crystal & case & method & remark & result \\
\hline
gas-phase reaction Sn(iPr-amd)2 → Sn(iPr-amd) + iPr-amd & iPr-amd: N,N'-diisopropylacetamidinato & a collision-limit estimate on ωB97M-V//PBE0-D3(BJ) & not checked against measurements & upper-limit estimate of log10(k$_∞$ / s⁻¹) at T = 400 °C -1.6 \\
gas-phase reaction WOF4(PH3) → WOF4 + PH3 & - & a collision-limit estimate on r2SCAN-D4//PBE0-D3(BJ) & not checked against measurements & upper-limit estimate of log10(k$_∞$ / s⁻¹) at T = 200 °C 12.1; upper-limit estimate of log10(k$_∞$ / s⁻¹) at T = 300 °C 12.9 \\
gas-phase reaction [BMe2(OAc)]2 → 2 BMe2(OAc) & - & a collision-limit estimate on PBE0-D3(BJ) & not checked against measurements; at the collision or kT/h limit & upper-limit estimate of log10(k$_∞$ / s⁻¹) at T = 200 °C 13.0 \\
gas-phase reaction ZnMe(OSiMe3) → ZnMe + OSiMe3 & - & a collision-limit estimate on PBE0-D3(BJ) & not checked against measurements & upper-limit estimate of log10(k$_∞$ / s⁻¹) at T = 400 °C -15.1 \\